We ran r2SCAN+rVV10 on Gd3Au3Sb4 (space group I-43d) and found that its formation energy is -0.9 eV per atom.

We ran r2SCAN+rVV10 on monoclinic C₄H₈BNaO₄ (space group C2/c, #15) and found that its formation energy is -0.8 eV per atom.

We ran r2SCAN+U on monoclinic FePO₄·H₂O (space group C2/c, #15) and found that its formation energy is -1.9 eV per atom.

When Cs2Pd3US6 (space group Fmmm) is calculated with r2SCAN+rVV10, the formation energy is -1.1 eV per atom.

We ran r2SCAN meta-GGA on Sr2SiO4 (space group Fddd) and found that its formation energy is -3.2 eV per atom. Measurements on Sr2SiO4 (phase not stated) find a formation enthalpy of -2304.5 kJ/mol, or -3.4121 eV/atom (298 K).

When hexagonal LuYO₃ (space group P6₃/mmc, #194) is calculated with r2SCAN meta-GGA, the formation energy is -3.8 eV per atom.

We ran r2SCAN+rVV10 on GaTe (space group R3m) and found that its formation energy is -0.4 eV per atom. In the lab, GaTe (C2/m) shows a formation enthalpy of -0.40421 eV/atom (298 K, calorimetry).

We ran r2SCAN meta-GGA on AgTi3S6 (space group P-31c) and found that its formation energy is -1.4 eV per atom.

We ran r2SCAN meta-GGA on pyrochlore In₂Si₂O₇ and found that its formation energy is -2.4 eV per atom.

We ran r2SCAN meta-GGA on orthorhombic IrAsS (space group Pca2₁, #29) and found that its formation energy is -0.7 eV per atom.

We ran r2SCAN meta-GGA on tetragonal GdZnAsO (space group P4/nmm, #129) and found that its formation energy is -2.0 eV per atom.

We ran r2SCAN meta-GGA on tetragonal LaAg₂BiO₂Se₂ (space group P4mm, #99) and found that its formation energy is -1.5 eV per atom.

We ran r2SCAN+rVV10 on LuHCl (space group R-3m) and found that its formation energy is -1.6 eV per atom.

We ran r2SCAN+U on monoclinic SrCo₄O₈ (space group C2/m, #12) and found that its formation energy is -1.5 eV per atom.

When YVO2(SeO3)2 (space group Aem2) is calculated with r2SCAN meta-GGA, the formation energy is -2.0 eV per atom.

When hexagonal La₃ZnAlS₇ (space group P6₃, #173) is calculated with r2SCAN meta-GGA, the formation energy is -2.0 eV per atom.